a-SiO2 with a surface OH coverage of 4.1 per nm², butylphosphonic acid adsorbed, 1.45 nm² supercell
functional: transition-state theory on HSE06-D3(BJ)//r²SCAN+rVV10
remark: not checked against measurements; one patch of a glass that a learned potential made; the slab has a lower form
Arrhenius activation energy of molecular desorption (250 °C): 1.62 eV
log10 of the rate constant of molecular desorption in s⁻¹ (150 °C): 1.3
log10 of the rate constant of molecular desorption in s⁻¹ (250 °C): 5.0
log10 of the rate constant of molecular desorption in s⁻¹ (350 °C): 7.5
log10 of the rate constant of molecular desorption in s⁻¹ (450 °C): 9.3